Simulation summary

PBEsol gives Mg2Al3InO8 [Cm, No. 8] (using the Mg2Al3GaO8 cell parameters) a static dielectric constant κ of 13.3. LDA predicts that FeP2 [I4/mcm] has a formation enthalpy of -0.27 eV atom⁻¹. As measured, FeP2 (Pnnm) has a formation enthalpy of -221 kJ/mol, or -0.7635 eV/atom (298 K, relative to white phosphorus). BEEF-vdW predicts that HfSn2PtS8 [C2/m, No. 12] (remark: doubtful) has a direction-averaged hole mass m_h (harmonic mean) of 1.108 mₑ. GW (G0W0 from PBEsol) predicts that Ba4Si3O10 [I4/mmm, No. 139] has a calculated bandgap energy of 3.99 eV. rVV10 gives Bi4S4Br2ICl [Fmm2, No. 42] (remark: doubtful: it relaxed to a cell whose proportions differ from the given one's by over 8%) an effective mass of electrons of 0.19 mₑ. vdW-DF-cx predicts that Li5PS [P4/mmm, No. 123] (ε_[001] = +1.6%, uniaxial) has a volume per atom of 14.4 Å^3/atom. rVV10 predicts that CdHgSeTe [P-6m2] has a calculated bandgap energy of 0.00 eV. r2SCAN+SOC gives HfZrMoRh [P4mm] (at 3 GPa) an electronic DOS in a window of about ±0.2 eV centered on the Fermi energy of 0.769 states/eV per atom and a mean carrier speed at the Fermi energy of 3.450 10⁵ m/s. r2SCAN gives K3TlIn2I6 [Cm, No. 8] a direction-averaged hole mass m_h (harmonic mean) of 1.306 mₑ, a maximum phonon frequency at Γ (simulation cell) of 111.8 cm^-1 and an E_mix (ref. KTlI2 and KInI2, both R3m) of -0.015 meV atom⁻¹. PBEsol gives Na3Li3TePo2 [Imm2, No. 44] a formation enthalpy of -0.81 eV atom⁻¹. LDA gives AgInSeTe [Cc, No. 9] a formation enthalpy of -0.28 eV atom⁻¹. PBEsol predicts that Ti4VCo [P4/mmm] has an a-axis length of 3.030 Å, a cell parameter along the c axis of 9.462 Å, a D_calc of 5.762 g/cm3, a mean nearest-neighbour distance of 2.599 Å and a mean nearest-neighbour (NN) distance of vanadium for a coordination number of 12 of 2.762 Å.